Relaxed structures from a DFT study of IrCl3 adsorbed on Ir(111) precovered with 7.8 NH per nm²

They can include metastable forms and reference structures, such as a clean host or a free molecule. Learned potentials proposed many of the starting structures, and made any amorphous part.

A slab (Cl3H8Ir97N8), relaxed in rev-vdW-DF2 with the first 64 atoms held:
116
Lattice="10.9144 0 0 -5.4572 9.4522 0 0 0 27.5" pbc="T T F"
Ir 1.364 0.788 6
Ir 4.093 0.788 6
Ir 6.822 0.788 6
Ir 9.55 0.788 6
Ir 0 3.151 6
Ir 2.729 3.151 6
Ir 5.457 3.151 6
Ir 8.186 3.151 6
Ir -1.364 5.514 6
Ir 1.364 5.514 6
Ir 4.093 5.514 6
Ir 6.822 5.514 6
Ir -2.729 7.877 6
Ir 0 7.877 6
Ir 2.729 7.877 6
Ir 5.457 7.877 6
Ir 0 0 8.228
Ir 2.729 0 8.228
Ir 5.457 0 8.228
Ir 8.186 0 8.228
Ir -1.364 2.363 8.228
Ir 1.364 2.363 8.228
Ir 4.093 2.363 8.228
Ir 6.822 2.363 8.228
Ir -2.729 4.726 8.228
Ir 0 4.726 8.228
Ir 2.729 4.726 8.228
Ir 5.457 4.726 8.228
Ir -4.093 7.089 8.228
Ir -1.364 7.089 8.228
Ir 1.364 7.089 8.228
Ir 4.093 7.089 8.228
Ir 0 1.575 10.456
Ir 2.729 1.575 10.456
Ir 5.457 1.575 10.456
Ir 8.186 1.575 10.456
Ir -1.364 3.938 10.456
Ir 1.364 3.938 10.456
Ir 4.093 3.938 10.456
Ir 6.822 3.938 10.456
Ir -2.729 6.301 10.456
Ir 0 6.301 10.456
Ir 2.729 6.301 10.456
Ir 5.457 6.301 10.456
Ir -4.093 8.665 10.456
Ir -1.364 8.665 10.456
Ir 1.364 8.665 10.456
Ir 4.093 8.665 10.456
Ir 1.364 0.788 12.684
Ir 4.093 0.788 12.684
Ir 6.822 0.788 12.684
Ir 9.55 0.788 12.684
Ir 0 3.151 12.684
Ir 2.729 3.151 12.684
Ir 5.457 3.151 12.684
Ir 8.186 3.151 12.684
Ir -1.364 5.514 12.684
Ir 1.364 5.514 12.684
Ir 4.093 5.514 12.684
Ir 6.822 5.514 12.684
Ir -2.729 7.877 12.684
Ir 0 7.877 12.684
Ir 2.729 7.877 12.684
Ir 5.457 7.877 12.684
Ir 0.005 0.022 14.914
Ir 2.726 0.013 14.893
Ir 5.476 0.014 14.889
Ir -1.366 2.375 14.929
Ir 1.38 2.356 14.891
Ir 4.096 2.377 14.897
Ir 6.822 2.366 14.928
Ir 0.015 4.726 14.922
Ir 5.449 4.721 14.885
Ir 8.187 4.709 14.902
Ir -4.088 7.081 14.919
Ir -1.363 7.083 14.898
Ir 1.364 7.072 14.871
Ir 4.108 7.085 14.903
Ir 2.736 9.448 14.902
Ir 2.726 4.723 14.96
Ir -1.369 8.652 17.04
Ir 8.161 1.556 17.113
Ir -4.086 8.649 17.112
Ir 1.391 8.67 17.054
Ir 4.13 8.698 17.078
Ir -0.019 1.461 17.245
Ir 2.709 1.506 17.242
Ir 5.489 1.486 17.226
Ir -1.411 3.908 17.212
Ir 1.331 3.902 17.216
Ir 6.872 3.909 17.22
Ir 0.067 6.349 17.209
Ir -2.673 6.367 17.153
Ir 2.696 6.363 17.187
Ir 5.444 6.35 17.166
Ir 4.101 3.95 17.43
N 4.104 0.619 18.435
N -0.074 3.06 18.425
N -1.33 5.556 18.409
N 6.859 5.587 18.362
N 5.586 3.047 18.472
N 2.638 3.079 18.482
N 4.069 5.698 18.467
N 1.396 7.241 18.466
H -1.372 5.586 19.434
H 6.847 5.658 19.388
Ir 4.659 9.435 19.439
H 4.094 0.595 19.461
Cl 8.19 1.238 19.537
H 2.561 3.044 19.506
H 5.653 3.008 19.497
H -0.089 3.065 19.452
H 4.075 5.902 19.48
H 1.492 7.283 19.491
Cl -4.114 8.537 19.581
Cl 3.887 7.949 21.085

A slab (Cl3H8Ir97N8), relaxed in rev-vdW-DF2 with the first 64 atoms held:
116
Lattice="10.9144 0 0 -5.4572 9.4522 0 0 0 27.5" pbc="T T F"
Ir 1.364 0.788 6
Ir 4.093 0.788 6
Ir 6.822 0.788 6
Ir 9.55 0.788 6
Ir 0 3.151 6
Ir 2.729 3.151 6
Ir 5.457 3.151 6
Ir 8.186 3.151 6
Ir -1.364 5.514 6
Ir 1.364 5.514 6
Ir 4.093 5.514 6
Ir 6.822 5.514 6
Ir -2.729 7.877 6
Ir 0 7.877 6
Ir 2.729 7.877 6
Ir 5.457 7.877 6
Ir 0 0 8.228
Ir 2.729 0 8.228
Ir 5.457 0 8.228
Ir 8.186 0 8.228
Ir -1.364 2.363 8.228
Ir 1.364 2.363 8.228
Ir 4.093 2.363 8.228
Ir 6.822 2.363 8.228
Ir -2.729 4.726 8.228
Ir 0 4.726 8.228
Ir 2.729 4.726 8.228
Ir 5.457 4.726 8.228
Ir -4.093 7.089 8.228
Ir -1.364 7.089 8.228
Ir 1.364 7.089 8.228
Ir 4.093 7.089 8.228
Ir 0 1.575 10.456
Ir 2.729 1.575 10.456
Ir 5.457 1.575 10.456
Ir 8.186 1.575 10.456
Ir -1.364 3.938 10.456
Ir 1.364 3.938 10.456
Ir 4.093 3.938 10.456
Ir 6.822 3.938 10.456
Ir -2.729 6.301 10.456
Ir 0 6.301 10.456
Ir 2.729 6.301 10.456
Ir 5.457 6.301 10.456
Ir -4.093 8.665 10.456
Ir -1.364 8.665 10.456
Ir 1.364 8.665 10.456
Ir 4.093 8.665 10.456
Ir 1.364 0.788 12.684
Ir 4.093 0.788 12.684
Ir 6.822 0.788 12.684
Ir 9.55 0.788 12.684
Ir 0 3.151 12.684
Ir 2.729 3.151 12.684
Ir 5.457 3.151 12.684
Ir 8.186 3.151 12.684
Ir -1.364 5.514 12.684
Ir 1.364 5.514 12.684
Ir 4.093 5.514 12.684
Ir 6.822 5.514 12.684
Ir -2.729 7.877 12.684
Ir 0 7.877 12.684
Ir 2.729 7.877 12.684
Ir 5.457 7.877 12.684
Ir 0.009 0.013 14.893
Ir 2.723 0.011 14.905
Ir 5.475 0.001 14.889
Ir 8.188 0.004 14.883
Ir -1.363 2.369 14.938
Ir 1.379 2.365 14.949
Ir 4.097 2.375 14.921
Ir 6.806 2.355 14.854
Ir -2.723 4.723 14.926
Ir 0.007 4.713 14.892
Ir 2.728 4.719 14.889
Ir 5.46 4.716 14.935
Ir -4.087 7.08 14.876
Ir -1.354 7.083 14.916
Ir 1.365 7.076 14.946
Ir 4.092 7.074 14.891
Ir 4.076 8.693 17.022
Ir 6.846 3.862 17.076
Ir 1.398 8.631 17.142
Ir -4.106 8.674 17.081
Ir -1.319 8.677 17.063
Ir 8.205 1.549 17.186
Ir 5.505 1.559 17.249
Ir -1.382 3.938 17.212
Ir -2.759 6.328 17.188
Ir 5.516 6.33 17.166
Ir -0.035 6.386 17.231
Ir 2.801 6.366 17.202
Ir -0.021 1.448 17.265
Ir 2.726 1.475 17.262
Ir 4.159 3.96 17.265
Ir 1.374 3.907 17.369
N -0.084 3.037 18.445
N -1.43 5.547 18.444
N 1.385 5.65 18.419
N -4.094 7.209 18.43
N 4.153 0.65 18.459
N 6.893 2.398 18.455
N 2.824 3.066 18.466
N 4.193 5.601 18.451
Ir 9.378 0.308 19.229
H 1.403 5.739 19.443
H 4.169 0.605 19.485
H 7.033 2.381 19.479
H -0.235 3 19.471
H 2.83 3.039 19.493
H -1.453 5.538 19.471
H 4.216 5.727 19.473
H 6.676 7.298 19.453
Cl 1.722 8.754 19.594
Cl 4.982 8.28 20.737
Cl 9.099 2.115 20.819

A slab (Cl3H8Ir97N8), relaxed in rev-vdW-DF2 with the first 64 atoms held:
116
Lattice="10.9144 0 0 -5.4572 9.4522 0 0 0 27.5" pbc="T T F"
Ir 1.364 0.788 6
Ir 4.093 0.788 6
Ir 6.822 0.788 6
Ir 9.55 0.788 6
Ir 0 3.151 6
Ir 2.729 3.151 6
Ir 5.457 3.151 6
Ir 8.186 3.151 6
Ir -1.364 5.514 6
Ir 1.364 5.514 6
Ir 4.093 5.514 6
Ir 6.822 5.514 6
Ir -2.729 7.877 6
Ir 0 7.877 6
Ir 2.729 7.877 6
Ir 5.457 7.877 6
Ir 0 0 8.228
Ir 2.729 0 8.228
Ir 5.457 0 8.228
Ir 8.186 0 8.228
Ir -1.364 2.363 8.228
Ir 1.364 2.363 8.228
Ir 4.093 2.363 8.228
Ir 6.822 2.363 8.228
Ir -2.729 4.726 8.228
Ir 0 4.726 8.228
Ir 2.729 4.726 8.228
Ir 5.457 4.726 8.228
Ir -4.093 7.089 8.228
Ir -1.364 7.089 8.228
Ir 1.364 7.089 8.228
Ir 4.093 7.089 8.228
Ir 0 1.575 10.456
Ir 2.729 1.575 10.456
Ir 5.457 1.575 10.456
Ir 8.186 1.575 10.456
Ir -1.364 3.938 10.456
Ir 1.364 3.938 10.456
Ir 4.093 3.938 10.456
Ir 6.822 3.938 10.456
Ir -2.729 6.301 10.456
Ir 0 6.301 10.456
Ir 2.729 6.301 10.456
Ir 5.457 6.301 10.456
Ir -4.093 8.665 10.456
Ir -1.364 8.665 10.456
Ir 1.364 8.665 10.456
Ir 4.093 8.665 10.456
Ir 1.364 0.788 12.684
Ir 4.093 0.788 12.684
Ir 6.822 0.788 12.684
Ir 9.55 0.788 12.684
Ir 0 3.151 12.684
Ir 2.729 3.151 12.684
Ir 5.457 3.151 12.684
Ir 8.186 3.151 12.684
Ir -1.364 5.514 12.684
Ir 1.364 5.514 12.684
Ir 4.093 5.514 12.684
Ir 6.822 5.514 12.684
Ir -2.729 7.877 12.684
Ir 0 7.877 12.684
Ir 2.729 7.877 12.684
Ir 5.457 7.877 12.684
Ir 0.009 0.026 14.916
Ir 2.727 0.015 14.913
Ir 5.461 0.005 14.902
Ir -1.359 2.368 14.91
Ir 1.376 2.362 14.896
Ir 4.09 2.376 14.892
Ir 6.815 2.352 14.907
Ir -2.722 4.715 14.874
Ir 0.012 4.744 14.943
Ir 5.454 4.719 14.89
Ir -4.069 7.075 14.936
Ir -1.366 7.092 14.882
Ir 1.369 7.07 14.872
Ir 4.102 7.093 14.878
Ir 2.726 9.449 14.886
Ir 2.728 4.723 14.959
Ir 8.146 1.524 17.092
Ir 6.854 3.93 17.139
Ir 5.459 6.349 17.079
Ir -4.122 8.639 17.113
Ir -1.383 8.627 17.133
Ir 1.41 8.665 17.065
Ir 4.115 8.703 17.081
Ir 2.692 1.527 17.248
Ir 5.476 1.5 17.214
Ir -1.391 3.918 17.172
Ir 1.287 3.917 17.227
Ir -2.775 6.292 17.19
Ir 2.745 6.345 17.192
Ir -0.029 1.468 17.266
Ir 0.074 6.305 17.275
Ir 4.102 3.981 17.402
N 4.094 0.681 18.433
N -0.095 3.086 18.444
N 5.589 3.091 18.432
N 8.152 4.692 18.432
N -1.401 7.096 18.406
N 2.632 3.124 18.467
N 4.175 5.717 18.47
N 1.457 7.222 18.464
Ir 10.047 0.02 19.45
H -1.452 7.154 19.43
H 4.105 0.636 19.459
Cl 8.157 1.356 19.543
H -0.13 3.107 19.47
H 2.566 3.106 19.492
H 5.693 3.075 19.454
H 8.118 4.66 19.459
H 4.153 5.89 19.487
H 1.578 7.276 19.486
Cl -4.239 8.47 19.569
Cl 3.739 8.043 21.104

A slab (Cl3H8Ir97N8), relaxed in rev-vdW-DF2 with the first 64 atoms held:
116
Lattice="10.9144 0 0 -5.4572 9.4522 0 0 0 27.5" pbc="T T F"
Ir 1.364 0.788 6
Ir 4.093 0.788 6
Ir 6.822 0.788 6
Ir 9.55 0.788 6
Ir 0 3.151 6
Ir 2.729 3.151 6
Ir 5.457 3.151 6
Ir 8.186 3.151 6
Ir -1.364 5.514 6
Ir 1.364 5.514 6
Ir 4.093 5.514 6
Ir 6.822 5.514 6
Ir -2.729 7.877 6
Ir 0 7.877 6
Ir 2.729 7.877 6
Ir 5.457 7.877 6
Ir 0 0 8.228
Ir 2.729 0 8.228
Ir 5.457 0 8.228
Ir 8.186 0 8.228
Ir -1.364 2.363 8.228
Ir 1.364 2.363 8.228
Ir 4.093 2.363 8.228
Ir 6.822 2.363 8.228
Ir -2.729 4.726 8.228
Ir 0 4.726 8.228
Ir 2.729 4.726 8.228
Ir 5.457 4.726 8.228
Ir -4.093 7.089 8.228
Ir -1.364 7.089 8.228
Ir 1.364 7.089 8.228
Ir 4.093 7.089 8.228
Ir 0 1.575 10.456
Ir 2.729 1.575 10.456
Ir 5.457 1.575 10.456
Ir 8.186 1.575 10.456
Ir -1.364 3.938 10.456
Ir 1.364 3.938 10.456
Ir 4.093 3.938 10.456
Ir 6.822 3.938 10.456
Ir -2.729 6.301 10.456
Ir 0 6.301 10.456
Ir 2.729 6.301 10.456
Ir 5.457 6.301 10.456
Ir -4.093 8.665 10.456
Ir -1.364 8.665 10.456
Ir 1.364 8.665 10.456
Ir 4.093 8.665 10.456
Ir 1.364 0.788 12.684
Ir 4.093 0.788 12.684
Ir 6.822 0.788 12.684
Ir 9.55 0.788 12.684
Ir 0 3.151 12.684
Ir 2.729 3.151 12.684
Ir 5.457 3.151 12.684
Ir 8.186 3.151 12.684
Ir -1.364 5.514 12.684
Ir 1.364 5.514 12.684
Ir 4.093 5.514 12.684
Ir 6.822 5.514 12.684
Ir -2.729 7.877 12.684
Ir 0 7.877 12.684
Ir 2.729 7.877 12.684
Ir 5.457 7.877 12.684
Ir 2.732 0.012 14.905
Ir 5.45 0.004 14.87
Ir 8.188 0.01 14.917
Ir -1.366 2.369 14.868
Ir 1.36 2.368 14.886
Ir 4.122 2.36 14.94
Ir 6.828 2.378 14.887
Ir 0.009 4.725 14.875
Ir 2.73 4.718 14.881
Ir 5.453 4.717 14.911
Ir -1.366 7.085 14.921
Ir 1.38 7.096 14.934
Ir 4.099 7.092 14.91
Ir 6.814 7.088 14.893
Ir -5.453 9.45 14.892
Ir -2.708 4.724 14.953
Ir 0.017 1.505 17.116
Ir 2.687 1.588 17.101
Ir 0.031 6.272 17.074
Ir 4.13 8.663 17.141
Ir 8.216 1.538 17.161
Ir 5.436 1.56 17.208
Ir 1.363 3.945 17.241
Ir 4.066 3.895 17.243
Ir 6.828 3.935 17.199
Ir -2.71 6.334 17.24
Ir 5.453 6.334 17.218
Ir 2.723 6.386 17.235
Ir 1.393 8.621 17.177
Ir -4.131 8.707 17.15
Ir -1.37 8.67 17.165
Ir -1.332 3.949 17.29
N -1.29 2.257 18.411
N 6.828 2.35 18.404
N 4.069 5.517 18.419
N 6.833 5.511 18.442
N -2.763 7.97 18.434
N 0.004 9.39 18.414
N 2.693 3.047 18.473
N 0.04 4.855 18.47
Ir 2.909 8.193 19.28
H 9.527 2.099 19.431
H 6.925 2.206 19.426
H 4.143 5.629 19.448
H 0.051 9.315 19.442
H 2.695 3.056 19.499
H 0.113 4.992 19.49
H 6.783 5.548 19.469
H -2.744 7.969 19.46
Cl 1.133 7.143 20.498
Cl 8.174 0.62 20.714
Cl 4.643 7.401 20.709

A slab (Cl3H8Ir97N8), relaxed in rev-vdW-DF2 with the first 64 atoms held:
116
Lattice="10.9144 0 0 -5.4572 9.4522 0 0 0 27.5" pbc="T T F"
Ir 1.364 0.788 6
Ir 4.093 0.788 6
Ir 6.822 0.788 6
Ir 9.55 0.788 6
Ir 0 3.151 6
Ir 2.729 3.151 6
Ir 5.457 3.151 6
Ir 8.186 3.151 6
Ir -1.364 5.514 6
Ir 1.364 5.514 6
Ir 4.093 5.514 6
Ir 6.822 5.514 6
Ir -2.729 7.877 6
Ir 0 7.877 6
Ir 2.729 7.877 6
Ir 5.457 7.877 6
Ir 0 0 8.228
Ir 2.729 0 8.228
Ir 5.457 0 8.228
Ir 8.186 0 8.228
Ir -1.364 2.363 8.228
Ir 1.364 2.363 8.228
Ir 4.093 2.363 8.228
Ir 6.822 2.363 8.228
Ir -2.729 4.726 8.228
Ir 0 4.726 8.228
Ir 2.729 4.726 8.228
Ir 5.457 4.726 8.228
Ir -4.093 7.089 8.228
Ir -1.364 7.089 8.228
Ir 1.364 7.089 8.228
Ir 4.093 7.089 8.228
Ir 0 1.575 10.456
Ir 2.729 1.575 10.456
Ir 5.457 1.575 10.456
Ir 8.186 1.575 10.456
Ir -1.364 3.938 10.456
Ir 1.364 3.938 10.456
Ir 4.093 3.938 10.456
Ir 6.822 3.938 10.456
Ir -2.729 6.301 10.456
Ir 0 6.301 10.456
Ir 2.729 6.301 10.456
Ir 5.457 6.301 10.456
Ir -4.093 8.665 10.456
Ir -1.364 8.665 10.456
Ir 1.364 8.665 10.456
Ir 4.093 8.665 10.456
Ir 1.364 0.788 12.684
Ir 4.093 0.788 12.684
Ir 6.822 0.788 12.684
Ir 9.55 0.788 12.684
Ir 0 3.151 12.684
Ir 2.729 3.151 12.684
Ir 5.457 3.151 12.684
Ir 8.186 3.151 12.684
Ir -1.364 5.514 12.684
Ir 1.364 5.514 12.684
Ir 4.093 5.514 12.684
Ir 6.822 5.514 12.684
Ir -2.729 7.877 12.684
Ir 0 7.877 12.684
Ir 2.729 7.877 12.684
Ir 5.457 7.877 12.684
Ir 5.472 0.003 14.907
Ir 4.076 2.343 14.939
Ir -1.36 2.368 14.907
Ir 1.369 2.376 14.862
Ir 6.823 2.384 14.919
Ir -2.722 4.718 14.859
Ir 0.004 4.738 14.899
Ir 2.736 4.738 14.918
Ir 5.45 4.738 14.916
Ir -4.079 7.089 14.913
Ir -1.368 7.082 14.95
Ir 1.357 7.087 14.883
Ir 4.097 7.076 14.908
Ir -2.732 9.437 14.875
Ir 2.735 9.447 14.919
Ir 5.456 9.45 14.907
Ir -0.021 1.6 17.087
Ir 5.503 1.604 17.09
Ir 8.232 1.589 17.115
Ir -1.386 3.886 17.107
Ir 4.099 3.94 17.106
Ir -1.365 8.711 17.148
Ir 2.746 1.592 17.2
Ir 1.382 3.891 17.152
Ir -2.734 6.243 17.241
Ir 2.79 6.289 17.23
Ir 5.431 6.264 17.215
Ir -4.02 8.666 17.199
Ir 1.383 8.719 17.175
Ir 4.152 8.726 17.169
Ir 6.804 3.827 17.25
Ir 0.013 6.292 17.404
N 1.3 2.345 18.415
N 6.769 5.417 18.44
N 5.499 7.907 18.413
N -0.009 8.039 18.446
N 2.776 7.955 18.392
N 2.805 0.024 18.459
N -1.41 5.345 18.467
N 1.481 5.401 18.459
H 1.385 2.382 19.438
Ir 6 2.38 19.448
H 5.465 7.931 19.438
H 2.758 8.03 19.417
H 2.932 0.072 19.481
H -1.479 5.319 19.492
H 1.523 5.333 19.484
H 6.737 5.413 19.466
H -0.032 8.239 19.46
Cl 8.13 1.491 19.575
Cl 4.098 3.695 19.555
Cl 5.152 0.864 21.036

A slab (Cl3H8Ir97N8, net moment 0.8 μB), relaxed in rev-vdW-DF2 with the first 64 atoms held:
116
Lattice="10.9144 0 0 -5.4572 9.4522 0 0 0 27.5" pbc="T T F"
Ir 1.364 0.788 6
Ir 4.093 0.788 6
Ir 6.822 0.788 6
Ir 9.55 0.788 6
Ir 0 3.151 6
Ir 2.729 3.151 6
Ir 5.457 3.151 6
Ir 8.186 3.151 6
Ir -1.364 5.514 6
Ir 1.364 5.514 6
Ir 4.093 5.514 6
Ir 6.822 5.514 6
Ir -2.729 7.877 6
Ir 0 7.877 6
Ir 2.729 7.877 6
Ir 5.457 7.877 6
Ir 0 0 8.228
Ir 2.729 0 8.228
Ir 5.457 0 8.228
Ir 8.186 0 8.228
Ir -1.364 2.363 8.228
Ir 1.364 2.363 8.228
Ir 4.093 2.363 8.228
Ir 6.822 2.363 8.228
Ir -2.729 4.726 8.228
Ir 0 4.726 8.228
Ir 2.729 4.726 8.228
Ir 5.457 4.726 8.228
Ir -4.093 7.089 8.228
Ir -1.364 7.089 8.228
Ir 1.364 7.089 8.228
Ir 4.093 7.089 8.228
Ir 0 1.575 10.456
Ir 2.729 1.575 10.456
Ir 5.457 1.575 10.456
Ir 8.186 1.575 10.456
Ir -1.364 3.938 10.456
Ir 1.364 3.938 10.456
Ir 4.093 3.938 10.456
Ir 6.822 3.938 10.456
Ir -2.729 6.301 10.456
Ir 0 6.301 10.456
Ir 2.729 6.301 10.456
Ir 5.457 6.301 10.456
Ir -4.093 8.665 10.456
Ir -1.364 8.665 10.456
Ir 1.364 8.665 10.456
Ir 4.093 8.665 10.456
Ir 1.364 0.788 12.684
Ir 4.093 0.788 12.684
Ir 6.822 0.788 12.684
Ir 9.55 0.788 12.684
Ir 0 3.151 12.684
Ir 2.729 3.151 12.684
Ir 5.457 3.151 12.684
Ir 8.186 3.151 12.684
Ir -1.364 5.514 12.684
Ir 1.364 5.514 12.684
Ir 4.093 5.514 12.684
Ir 6.822 5.514 12.684
Ir -2.729 7.877 12.684
Ir 0 7.877 12.684
Ir 2.729 7.877 12.684
Ir 5.457 7.877 12.684
Ir -0.001 0.006 14.898
Ir 5.452 0.006 14.902
Ir 9.548 2.35 14.911
Ir 1.369 2.379 14.912
Ir 4.092 2.35 14.91
Ir 6.827 2.38 14.914
Ir -0.006 4.735 14.895
Ir 2.729 4.721 14.926
Ir 5.451 4.733 14.889
Ir 8.186 4.72 14.942
Ir -4.084 7.077 14.918
Ir -1.362 7.078 14.891
Ir 1.371 7.077 14.916
Ir 4.096 7.082 14.886
Ir -2.717 9.448 14.88
Ir 2.736 9.449 14.875
Ir -1.371 3.86 17.114
Ir 4.088 3.857 17.108
Ir -1.361 8.641 17.106
Ir 4.096 8.646 17.108
Ir -4.074 8.702 17.064
Ir 1.382 8.704 17.062
Ir 8.19 1.549 17.164
Ir 2.733 1.553 17.16
Ir -2.683 6.3 17.213
Ir 0.008 6.326 17.227
Ir 2.772 6.294 17.177
Ir 5.467 6.318 17.202
Ir -0.058 1.496 17.295
Ir 5.399 1.497 17.303
Ir 1.41 3.932 17.273
Ir 6.865 3.93 17.291
N 1.424 0.706 18.448
N -0.046 3.144 18.446
N 5.399 3.146 18.445
N 4.101 7.151 18.431
N 6.88 0.699 18.45
N 1.412 5.561 18.453
N 6.846 5.564 18.464
N -1.352 7.165 18.475
H 6.899 0.63 19.474
H 1.435 0.67 19.472
H -0.051 3.173 19.471
H 5.29 3.238 19.466
H 1.465 5.633 19.484
H 6.791 5.623 19.501
H 4.076 7.027 19.538
H -1.346 7.157 19.502
Cl 3.444 4.307 20.845
Cl 1.762 7.147 21.316
Ir 3.911 6.413 21.411
Cl 6.157 6.148 21.583

A slab (Cl3H8Ir97N8), relaxed in rev-vdW-DF2 with the first 64 atoms held:
116
Lattice="10.9144 0 0 -5.4572 9.4522 0 0 0 27.5" pbc="T T F"
Ir 1.364 0.788 6
Ir 4.093 0.788 6
Ir 6.822 0.788 6
Ir 9.55 0.788 6
Ir 0 3.151 6
Ir 2.729 3.151 6
Ir 5.457 3.151 6
Ir 8.186 3.151 6
Ir -1.364 5.514 6
Ir 1.364 5.514 6
Ir 4.093 5.514 6
Ir 6.822 5.514 6
Ir -2.729 7.877 6
Ir 0 7.877 6
Ir 2.729 7.877 6
Ir 5.457 7.877 6
Ir 0 0 8.228
Ir 2.729 0 8.228
Ir 5.457 0 8.228
Ir 8.186 0 8.228
Ir -1.364 2.363 8.228
Ir 1.364 2.363 8.228
Ir 4.093 2.363 8.228
Ir 6.822 2.363 8.228
Ir -2.729 4.726 8.228
Ir 0 4.726 8.228
Ir 2.729 4.726 8.228
Ir 5.457 4.726 8.228
Ir -4.093 7.089 8.228
Ir -1.364 7.089 8.228
Ir 1.364 7.089 8.228
Ir 4.093 7.089 8.228
Ir 0 1.575 10.456
Ir 2.729 1.575 10.456
Ir 5.457 1.575 10.456
Ir 8.186 1.575 10.456
Ir -1.364 3.938 10.456
Ir 1.364 3.938 10.456
Ir 4.093 3.938 10.456
Ir 6.822 3.938 10.456
Ir -2.729 6.301 10.456
Ir 0 6.301 10.456
Ir 2.729 6.301 10.456
Ir 5.457 6.301 10.456
Ir -4.093 8.665 10.456
Ir -1.364 8.665 10.456
Ir 1.364 8.665 10.456
Ir 4.093 8.665 10.456
Ir 1.364 0.788 12.684
Ir 4.093 0.788 12.684
Ir 6.822 0.788 12.684
Ir 9.55 0.788 12.684
Ir 0 3.151 12.684
Ir 2.729 3.151 12.684
Ir 5.457 3.151 12.684
Ir 8.186 3.151 12.684
Ir -1.364 5.514 12.684
Ir 1.364 5.514 12.684
Ir 4.093 5.514 12.684
Ir 6.822 5.514 12.684
Ir -2.729 7.877 12.684
Ir 0 7.877 12.684
Ir 2.729 7.877 12.684
Ir 5.457 7.877 12.684
Ir 4.091 7.08 14.848
Ir 5.468 0.004 14.932
Ir 8.192 0.002 14.933
Ir 4.103 2.349 14.901
Ir 9.556 2.344 14.947
Ir 1.377 2.366 14.913
Ir 6.821 2.36 14.869
Ir -0.002 4.726 14.866
Ir 2.739 4.724 14.916
Ir 5.461 4.723 14.911
Ir 8.18 4.721 14.925
Ir -4.073 7.075 14.881
Ir -1.364 7.091 14.912
Ir 1.355 7.096 14.907
Ir -2.719 9.45 14.889
Ir 5.447 9.446 14.919
Ir 2.724 1.55 17.132
Ir 1.333 3.986 17.148
Ir -2.744 6.315 17.141
Ir 2.772 6.3 17.095
Ir 5.494 6.303 17.099
Ir -4.063 8.683 17.141
Ir 0.003 1.551 17.154
Ir 5.445 1.597 17.231
Ir -1.308 3.966 17.164
Ir 6.832 4.013 17.222
Ir 4.116 4.058 17.204
Ir -0.019 6.267 17.164
Ir -1.454 8.712 17.195
Ir 4.131 8.687 17.248
Ir 8.245 1.575 17.277
Ir 1.355 8.652 17.303
N 2.706 3.171 18.331
N 5.438 3.231 18.436
N 8.259 3.232 18.416
N -0.135 7.833 18.396
N 2.782 7.773 18.442
N 5.548 7.823 18.398
N 6.819 0.818 18.466
N 0.009 4.737 18.467
Ir 2.594 0.156 19.213
H 2.671 3.085 19.355
H 8.285 3.322 19.44
H -0.209 7.836 19.423
H 5.646 7.844 19.421
H 6.724 0.801 19.493
H 5.422 3.204 19.463
H -0.045 4.732 19.494
H 2.792 7.788 19.468
Cl -2.739 6.323 19.558
Cl 0.486 1.315 19.7
Cl 4.176 0.487 20.884
